| crystal | system | theory | remark | Hf 4f7/2 XPS peak position on a binding-energy scale zeroed at the adsorbate-free surface's vacuum level and calibrated with one measured line [eV] |
|---|---|---|---|---|
| bare monoclinic HfO2(-111) | surface Hf atom (bonded to 5 O, and to F of the adsorbate; 1.1 Å below the adsorbate-free surface's top heavy atom) beside reacted F2 (split into 2 × F (on Hf)), coverage 0.76 per nm² | r2SCAN ΔSCF on r2SCAN+rVV10 geometries | its lab check passed, but had no case like this; its calibration, in a metal, may not carry over; other products may be lower; less sure for a transition metal in a compound | 21.79 |
| α-cristobalite SiO2(101) with 4.9 single silanols per nm² | Hf atom (in C12H15HfO; bonded to O and 10 C, and to O of the surface) of the adsorbed product of the step O-Hf(MeCp)2(OMe)* + H2O → O-Hf(MeCp)2(OH)* + MeOH (earlier: Hf(MeCp)2Me(OMe) binds at O-H and loses Me as CH4), coverage 0.61 per nm² | HSE06 ΔSCF on r2SCAN+rVV10 geometries | its lab check passed, but had no case like this; its calibration, in a metal, may not carry over; the product may have lower forms; less sure for a transition metal in a compound | 21.84 |